At the r²SCAN ΔSCF on r²SCAN+rVV10 geometries level, a surface Al atom (bonded to 4 O, and to O of the adsorbate; 1.6 Å below the adsorbate-free surface's top heavy atom) beside intact adsorbed EtOH on hydroxylated α-Al2O3(0001), with 5.1 terminal OH and 5.1 bridging OH per nm² (coverage 0.73 per nm²) (remark: its calibration, in a metal, may not carry over; a bond of the surface opens) shows an Al 2p3/2 core-level binding energy (CLBE, from the surface's pre-adsorption vacuum level, aligned to one measured peak) of 80.55 eV.